First-principles data

| formula | symmetry | case | theory | remark | result |
|---|---|---|---|---|---|
| Ag3TaSe4 | I-42m | - | vdW-DF-cx | - | ρ_calc 7.22 g/cm^3 |
| K2MnSe2 | Ibam | - | r2SCAN+rVV10 | - | modulus of elasticity 28 GPa |
| Sc3Co4Al | I4/mmm | - | r2SCAN | - | maximum atomic magnetic moment μ_max 1.10 μ_B; magnetic polarization J 0.00 T; absolute spin polarisation at the Fermi level 0.0 %; energy gain of the FM state over the most stable alternative spin configuration -64.2 meV per magnetic atom |
| K2CuCl4 | I4/mmm | - | r2SCAN | - | ρ_calc 2.30 g/cm^3; signed distance to the hull of all other phases (positive above) 2 meV atom⁻¹; cohesive energy of the solid 3.16 eV atom⁻¹ |
| BaCu2GeO4 | I222 | - | HSE06 | - | calculated bandgap energy 1.78 eV |
| TlSbTe2 | P-1 | - | r2SCAN+rVV10 | - | magnetic moment per atom 0.00 μ_B/atom |
| Sr2SiS4 | P2_1 | - | r2SCAN | - | cell volume per atom 24.8 Å³/atom |
| LaNiSb | P63/mmc | no spin | r2SCAN | - | incompressibility 87 GPa |
| Rb2CuGaI6 | P1 | - | HSE06 | - | calculated bandgap energy 2.35 eV |
| ordered RbMg0.5Hg0.5Br3 | C2/m | - | r2SCAN+rVV10 | - | enthalpy of formation -1.48 eV atom⁻¹ |
| PuPt3 | Pm-3m | - | PBE | - | magnetic moment per atom 1.09 μ_B/atom |
| Cd4Ga3Al5S16 | I-4 | - | r2SCANh | - | cell volume per atom 22.7 Å³/atom |
| CrCoB2 | I-4m2 | - | PBE | - | cell volume per atom 8.1 Å³/atom |
| AgMnF3 | R-3c | start: r²SCAN | DFT (r2SCAN) | - | starting DFT (r2SCAN) gap for G0W0 0.88 eV |
| KCr3O6 | P2/m | - | r2SCAN+U | - | magnetic moment per atom 0.70 μ_B/atom |
| Li2GdPt2As2 | R-3m | - | r2SCAN | the magnetic order is undecided | magnetic moment per atom 0.00 μ_B/atom |